{"formula": "Sr7CaNi4", "sg": "P1", "xc": "HSE06", "theoretical band gap [eV]": 0.00}
{"formula": "tetragonal HfPd2In", "sg": "P4/mmm", "xc": "HSE06", "remark": "doubtful: it includes the strain energy of another functional's geometry", "formation energy from the elements [eV per atom]": -0.81}
{"formula": "(100) tetragonal HfRh2Al5 surface", "sg": "I4/mmm", "case": "film 10.1 angstroms in thickness", "xc": "HSE06", "electron work function [eV]": 4.59}
{"formula": "tetragonal MgLaYAg", "sg": "P4mm", "case": "zinc at the magnesium position, site fraction 1/8", "xc": "PBEsol", "density of states N(E) averaged over approximately EF ± 0.4 eV [states/eV per atom]": 0.974}
{"formula": "monoclinic ordered PbS0.625Se0.375", "sg": "Cm", "xc": "SevenNet-0 (machine-learned potential)", "G_VRH [GPa]": 21.19, "Young's modulus (Voigt–Reuss–Hill average) [GPa]": 55.13, "Poisson's ratio (Hill)": 0.301}
{"formula": "Y5ScNi2Zn4", "sg": "C2/m", "xc": "MACE-MPA-0 (machine-learned potential)", "volume [Å³/atom]": 21.0}
{"formula": "triclinic HfTa2Pt2S10", "sg": "P-1", "xc": "r2SCAN+D3(BJ)", "density of states N(E) averaged over approximately EF ± 0.4 eV [states/eV per atom]": 0.285}
{"formula": "(001) orthorhombic UB2C surface", "sg": "Pmma", "case": "film 8.1 angstroms in thickness", "xc": "r2SCAN+D4", "electron work function [eV]": 4.49}
{"formula": "orthorhombic YCuO3", "sg": "Pnma", "case": "hafnium at the yttrium position, site fraction 1/8", "xc": "GAM", "remark": "doubtful", "total spin moment per cell [μ_B]": 0.252, "maximum local spin moment [μ_B]": 0.017}
{"formula": "trigonal Ti2SiMoC4", "sg": "P3m1", "case": "neutral titanium-on-molybdenum antisite (site 2 of 2), 48-atom simulation cell, with respect to the elemental phases", "xc": "MS-B86bl", "remark": "doubtful: it includes the strain energy of another functional's geometry", "defect formation enthalpy ΔHf [eV]": -1.51}
{"formula": "cubic RuPdP", "sg": "F-43m", "xc": "PBEsol", "formation energy from the elements [eV per atom]": -0.53}
{"formula": "monoclinic Hf2VSnS8", "sg": "P2/m", "xc": "r2SCAN+D3(BJ)", "unit-cell parameter a [Å]": 8.434, "length of lattice vector b [Å]": 3.593, "c-axis lattice parameter [Å]": 8.577}
{"formula": "wurtzite-stannite Cu2ZnGeS4", "sg": "Pmn21", "case": "Br substituting for S (site 2 of 3), 1 in 16", "xc": "PBEsol", "remark": "doubtful", "theoretical max. energy gap near EF [eV]": 0.302, "expt.": "undoped Cu2ZnGeS4 (orthorhombic, Pmn21): band gap = 2.1 eV"}
{"formula": "CsCl-type PdAl", "case": "platinum at the aluminum position, site fraction 1/16", "xc": "r2SCAN+SOC", "density of states N(E) averaged over approximately EF ± 0.4 eV [states/eV per atom]": 0.281}
{"formula": "Hf2Rh2In", "sg": "P4/mbm", "xc": "BLYP", "theoretical band gap [eV]": 0.00}
{"formula": "ScInGa2N4", "sg": "C2/m", "case": "neutral N vacancy (next to 3 Ga, 1 In and 2 Sc), 32-atom cell, from the pure elements", "xc": "r²SCAN", "defect formation enthalpy ΔHf [eV]": 3.19}